We ran rVV10 on orthorhombic MoW3O8 (space group Pmm2, #25) and found that its bulk modulus is 109 GPa.